Simulation summary

| Compound | Space group | System | Theory | Remark | Result |
|---|---|---|---|---|---|
| GaAg2LuO4 | P1, #1 | - | PBE | - | hole effective mass (harmonic mean over directions) 1.923 m_0; configurational energy (C2/m ordering taken as zero) -9.149 meV atom⁻¹ |
| TiSnPb2O6 | P4/mmm, #123 | - | PBEsol | - | hole effective mass (harmonic mean over directions) 0.469 m_0 |
| SnGeSi2O8 | Imm2 | - | LDA | - | hole effective mass (harmonic mean over directions) 1.316 m_0 |
| In3AlN4 | Cm | -1.5% biaxial strain in the (001) plane | r2SCAN | - | hole effective mass (harmonic mean over directions) 0.299 m_0; total energy per atom referenced to zero strain 5.276 meV atom⁻¹; ⟨σ∥⟩ (tension positive) -3.843 GPa |
| Sc2SeTe2 | R3m | - | PBE+D3(BJ) | - | hole effective mass (harmonic mean over directions) 0.251 m_0; G_VRH 21.55 GPa; VRH Young's modulus 53.79 GPa; elastic constant C11 83.98 GPa; elastic constant C12 21.44 GPa |
| HfSi5N8 | I-4, #82 | - | r2SCAN | doubtful | hole effective mass (harmonic mean over directions) 1.881 m_0 |
| ZrHf2Se6 | - | sheet, both in-plane lattice constants changed by +3% | PBE | - | hole effective mass (harmonic mean over directions) 0.168 m_0 |
| monoclinic Na2CO3 | - | (100) biaxial strain, ε = +3.6% | PBE | doubtful | hole effective mass (harmonic mean over directions) 3.210 m_0 |
| Al2Sc3N5 | C2/m, #12 | (100) biaxial strain, ε = -1.5% | PBEsol | doubtful: the gap is so narrow that the bands may be inverted | hole effective mass (harmonic mean over directions) 0.415 m_0 |
| GeCO4 | C2, #5 | same cell size and shape as SiCO4 | PBE | doubtful | hole effective mass (harmonic mean over directions) 2.999 m_0 |
| Sr2HfZrO6 | I4/m | - | TPSS | - | hole effective mass (harmonic mean over directions) 2.313 m_0 |
| Mg2GeSiO6 | R3, #146 | - | PBE | - | hole effective mass (harmonic mean over directions) 2.198 m_0 |
| ZrO2 | P42/nmc | at 2.5 GPa | PBE | doubtful | hole effective mass (harmonic mean over directions) 1.490 m_0 |
| MnSe | R-3m, #166 | (11-20) biaxial strain, ε = +2% | r2SCAN | - | hole effective mass (harmonic mean over directions) 0.313 m_0; highest Gamma-point phonon wavenumber of the calculated cell 193.4 cm⁻¹; maximum atom-resolved spin moment 4.394 μB; total energy per atom referenced to zero strain 6.799 meV atom⁻¹; ⟨σ∥⟩ (tension positive) 2.668 GPa |
| ZnPdP4 | Pc, #7 | - | PBE | - | hole effective mass (harmonic mean over directions) 0.726 m_0 |
| AlGaP2 | P3m1, #156 | (11-20) biaxial strain, ε = -2.4% | PBE | - | hole effective mass (harmonic mean over directions) 0.338 m_0; total energy per atom referenced to zero strain 13.20 meV atom⁻¹; ⟨σ∥⟩ (tension positive) -4.198 GPa |
| Al3InO6 | R3, #146 | (0001) in-plane biaxial strain of +2.4%, no out-of-plane cell relaxation | PBEsol | doubtful | hole effective mass (harmonic mean over directions) 2.829 m_0; total energy per atom referenced to zero strain 17.70 meV atom⁻¹ |
| AuYNa2Cl6 | Fm-3m, #225 | under 6 GPa pressure | optB88-vdW | - | hole effective mass (harmonic mean over directions) 0.633 m_0 |
| ZnSiN2 | P3m1, #156 | - | GLLB-SC | - | hole effective mass (harmonic mean over directions) 1.125 m_0 |
| SiSn | P3m1, #156 | (0001) biaxial strain, ε = -1% | LDA | - | hole effective mass (harmonic mean over directions) 0.151 m_0; total energy per atom referenced to zero strain 2.623 meV atom⁻¹; ⟨σ∥⟩ (tension positive) -1.657 GPa |
| PbMg7Se6Te2 | Amm2, #38 | - | PBEsol | - | hole effective mass (harmonic mean over directions) 1.838 m_0 |
| GaScB2N4 | P-42m, #111 | under uniaxial strain of +1.6% in the [110] direction | PBEsol | - | hole effective mass (harmonic mean over directions) 1.228 m_0; total energy per atom referenced to zero strain 2.252 meV atom⁻¹; longitudinal stress in uniaxial tension (+) or compression (−) 5.146 GPa |
| tetragonal TiPbO3 | P4mm, #99 | (001) in-plane biaxial strain of +1.5%, no out-of-plane cell relaxation | revTPSS | - | hole effective mass (harmonic mean over directions) 0.502 m_0 |
| In2Al3N5 | R-3m | - | PBE | doubtful | hole effective mass (harmonic mean over directions) 0.778 m_0 |